DFT-r2SCAN gives C5 Ta2 Ti4 (C2/m) a bulk modulus of 231 GPa.
DFT-r2SCAN gives Au8 Cd1 (I4/mmm) a bulk modulus of 145 GPa.
DFT-r2SCAN gives Al1 Hf1 Mn1 (Cmcm) a bulk modulus of 113 GPa.
DFT-r2SCAN predicts that Fe3 Ni1 P2 (Pmc2_1) has a bulk modulus of 215 GPa.
DFT-PBEsol gives Al1 V1 (Cmmm) a bulk modulus of 154 GPa.
DFT-r2SCAN gives LiCaPaF8 (I-4) a bulk modulus of 48 GPa.
r2SCAN+rVV10 predicts that Na2MgCl4 (Pbam) has a bulk modulus of 32 GPa.
DFT-r2SCAN predicts that Al5 Sc1 Ti2 (I4/mmm) has a bulk modulus of 105 GPa.
DFT-r2SCAN predicts that Be4 Pt5 Ti1 (P4/mmm) has a bulk modulus of 227 GPa.
r2SCAN+U gives Cu5 Na2 O14 Si4 (P-1) a bulk modulus of 65 GPa.
DFT-PBEsol gives Ti4NbBi4 (I4/m) a bulk modulus of 70 GPa.
DFT-r2SCAN gives Ga2 O6 Sr3 (I4/mmm) a bulk modulus of 126 GPa.
DFT-r2SCAN gives Hg2 S3 Zn1 (Cmc2_1) a bulk modulus of 64 GPa.
DFT-r2SCAN predicts that Br1 K3 O1 (Pm-3m) has a bulk modulus of 23 GPa.
DFT-r2SCAN gives Al2 O4 Sr1 (P2_1) a bulk modulus of 87 GPa.
DFT-r2SCAN predicts that Fe4 Ir1 (I4/m) has a bulk modulus of 206 GPa.